r²SCAN predicts that hexagonal TaVSi in P$\bar{6}$2m has a mean imaginary part of the interband dielectric function from 800 to 2500 nm of 32.

r²SCAN gives BaPd2SbP in I4/mmm a mean imaginary part of the interband dielectric function from 800 to 2500 nm of 20.

r²SCAN gives MgNbRh2 in I4/mmm a mean imaginary part of the interband dielectric function from 800 to 2500 nm of 30.

r²SCAN predicts that tetragonal HfTiPd$_4$Zn$_2$ in P4/mmm has a mean imaginary part of the interband dielectric function from 800 to 2500 nm of 34.